First-principles data

Compound; Symmetry; Case; Functional; Result
ScAgSi2O6; C2/c; temperature: 300; r2SCAN meta-GGA; "lattice thermal conductivity along the most conductive direction at 300 K (r2SCAN) 4.66 W/m·K; Tr(κ_L)/3 of the isotopically pure material at 300 K (BTE, r2SCAN functional) 3.30 W/m·K; proportion of heat-carrying phonon scattering due to four-phonon interactions in an r2SCAN BTE calculation at 300 K 15.2 %; κ-weighted median phonon MFP (r2SCAN, BTE, 300 K) 4.2 nm; BTE-calculated LTC along the a axis at 300 K using r2SCAN 2.71 W/m·K; b-axis κ_l at T = 300 K obtained by solving the BTE with the r²SCAN functional 2.53 W/m·K"
LaYB2O6; P21/c; temperature: 300; r2SCAN meta-GGA; "lattice thermal conductivity along the most conductive direction at 300 K (r2SCAN) 1.84 W/m·K; Tr(κ_L)/3 of the isotopically pure material at 300 K (BTE, r2SCAN functional) 1.92 W/m·K; proportion of heat-carrying phonon scattering due to four-phonon interactions in an r2SCAN BTE calculation at 300 K 14.5 %; κ-weighted median phonon MFP (r2SCAN, BTE, 300 K) 9.4 nm; BTE-calculated LTC along the a axis at 300 K using r2SCAN 1.84 W/m·K; b-axis κ_l at T = 300 K obtained by solving the BTE with the r²SCAN functional 1.76 W/m·K"
BeZnSi2N4; I-4; -; r2SCAN meta-GGA; lattice thermal conductivity along the most conductive direction at 300 K (r2SCAN) 61.21 W/m·K
WSrSiN4; P63; temperature: 300; r2SCAN meta-GGA; "lattice thermal conductivity along the most conductive direction at 300 K (r2SCAN) 1.97 W/m·K; Tr(κ_L)/3 of the isotopically pure material at 300 K (BTE, r2SCAN functional) 1.59 W/m·K; proportion of heat-carrying phonon scattering due to four-phonon interactions in an r2SCAN BTE calculation at 300 K 12.8 %; κ-weighted median phonon MFP (r2SCAN, BTE, 300 K) 12.9 nm; BTE-calculated LTC along the a axis at 300 K using r2SCAN 1.38 W/m·K; b-axis κ_l at T = 300 K obtained by solving the BTE with the r²SCAN functional 1.38 W/m·K"
Ca3As2O6; P21/c; temperature: 300; r2SCAN meta-GGA; "lattice thermal conductivity along the most conductive direction at 300 K (r2SCAN) 1.48 W/m·K; Tr(κ_L)/3 of the isotopically pure material at 300 K (BTE, r2SCAN functional) 1.29 W/m·K; proportion of heat-carrying phonon scattering due to four-phonon interactions in an r2SCAN BTE calculation at 300 K 13.3 %; κ-weighted median phonon MFP (r2SCAN, BTE, 300 K) 8.2 nm; BTE-calculated LTC along the a axis at 300 K using r2SCAN 1.44 W/m·K; b-axis κ_l at T = 300 K obtained by solving the BTE with the r²SCAN functional 1.16 W/m·K"